Co3GaAl2 (space group P4/mmm, tetragonal), Hg(Ga), site fraction 1/4; r²SCAN; density of states N(E) averaged over approximately EF ± 0.4 eV 0.459 states/eV per atom
Ti4RhCo (space group P4/mmm); optPBE-vdW; density of states N(E) averaged over approximately EF ± 0.4 eV 0.868 states/eV per atom
B2 VRu (space group Pm-3m, cubic), Ca(V), Ca doping level: 12.5%; GGA-PBEsol; density of states N(E) averaged over approximately EF ± 0.4 eV 1.250 states/eV per atom; spin polarisation in the vicinity of the Fermi level 18.48 %; total spin magnetic moment of the cell 2.47 μ_B; largest on-site spin moment 0.493 μ_B
NbWSe2Te2 (space group Cm, monoclinic); r²SCAN; density of states N(E) averaged over approximately EF ± 0.4 eV 0.567 states/eV per atom
ScTi2Al4 (space group I4/mmm, tetragonal), neutral H(i), simulation box of 28 atoms; HSE; density of states N(E) averaged over approximately EF ± 0.4 eV 0.578 states/eV per atom
Nb4WCr3N4 (space group P4mm, tetragonal), neutral v(Nb) (site 2 of 4), simulation box of 48 atoms; r²SCAN; density of states N(E) averaged over approximately EF ± 0.4 eV 0.385 states/eV per atom
TaSiTe (space group P4/nmm, tetragonal), I(Te), site fraction 1/8; LDA; density of states N(E) averaged over approximately EF ± 0.4 eV 0.464 states/eV per atom
Cu2SnTe3 (space group Imm2, orthorhombic), Pb(Cu), site fraction 1/10; vdW-DF2; density of states N(E) averaged over approximately EF ± 0.4 eV 0.312 states/eV per atom